Simulation summary

We ran LDA+U on Cl12NiTa2 (P-1, #2) (-3.6% uniaxial strain along [100]) and found that its highest spin moment of any atom is 1.613 μB.

We ran HSE06 on SrCoPdO6 (P-31c) and found that its highest spin moment of any atom is 1.156 μB.

When F6NaRe (Fm-3m, #225) is calculated with PBEsol, the highest spin moment of any atom is 1.592 μB and the isotropic Poisson ratio (VRH) is 0.331.

When MgMnO6Te (P312, #149) is calculated with PBEsol+SOC (remark: not the ground state), the highest spin moment of any atom is 2.644 μB and the magnitude of the largest atomic orbital magnetic moment is 0.020 μB.

When RbCuInF6 (P-31c) is calculated with HSE06, the highest spin moment of any atom is 0.868 μB.

When Al3GaMn3O12Y (R-3, #148) (spins parallel) is calculated with PBEsol+SOC, the highest spin moment of any atom is 3.640 μB and the magnitude of the largest atomic orbital magnetic moment is 0.010 μB.

We ran PBEsol on Ba2Ge2NiO7 (P-42_1m, #113) and found that its highest spin moment of any atom is 1.535 μB.

When B2CoO6Sr2 (C2/m, #12) is calculated with HSE06, the highest spin moment of any atom is 2.739 μB.

We ran HSE06 on MnS (P4_2/mnm, #136) (remark: not the ground state) and found that its highest spin moment of any atom is 4.516 μB. When MnS (α, Fm-3m) is measured, the ordered moment is 5 μB (for Mn, low temperature, neutron diffraction).

We ran PBEsol on Fe2Mg4Rh8TiZr (I4/mmm, #139) and found that its highest spin moment of any atom is 3.143 μB.

When beta-oxygen (O) is calculated with TM, the highest spin moment of any atom is 0.801 μB.

When CuF6Gd (R-3m, #166) (on the lattice of LaCuF6) is calculated with PBEsol, the highest spin moment of any atom is 6.810 μB.

We ran r²SCAN0 on F3GaV (Pm-3m, #221) (+1% biaxial strain in the (001) plane) and found that its highest spin moment of any atom is 2.432 μB, its E(ε) − E(0) is 1.643 meV atom⁻¹ and its average in-plane stress (tensile positive) is 1.838 GPa.

When Fe2GeTi (Fm-3m, #225) (on the lattice of HfFe2Ge) is calculated with mBJ (remark: doubtful), the highest spin moment of any atom is 1.767 μB.

We ran OFR2 on MnCN2 (P-6m2) and found that its highest spin moment of any atom is 4.338 μB.

When F6K2NaU (Fm-3m, #225) is calculated with r2SCAN, the highest spin moment of any atom is 2.740 μB.